With r²SCAN ΔSCF on r²SCAN+rVV10 geometries, we obtain for a surface Ru atom (bonded to 6 Al and 4 Ru, and to N of the adsorbate; 0.2 Å above the adsorbate-free surface's top heavy atom) beside intact adsorbed HNEt2 on clean (110) surface of RuAl (surface coverage 1.00 nm⁻²) (remark: its lab check passed, but had no case like this) a core-level Ru 3d5/2 binding-energy shift (relative to the substrate's own line) of 0.17 eV, an initial-state part of the Ru 3d5/2 shift (relative to the substrate's own line) of 0.29 eV and a final-state (screening) part of the Ru 3d5/2 shift (relative to the substrate's own line) of -0.12 eV.